Calculated properties

Task: estimate the SevenNet-0 (machine-learned potential) result for Fe2Co3Ni (Cm).
Answer: E_form 0.0 eV per atom

Q: What does PBE give for CeOTe (#216)?
A: The E_form is -1.2 eV per atom.